{"formula": "CH2C(C)CHC* → CH2CCHC* + C* on O-precovered Ru(0001) (9.8 O/nm²)", "case": "1.02 nm² cell", "xc": "r²SCAN+rVV10//rev-vdW-DF2", "remark": "the same calculation in rev-vdW-DF2 missed its lab check on clean surfaces' barriers; the layer rearranges into a higher form than its reference, and a lower one may exist; the barrier may be too high, as the path starts above the reactants' lowest state", "activation energy from the adsorbed reactant [eV]": 2.08, "reverse Ea relative to isolated adsorbed products [eV]": 1.12}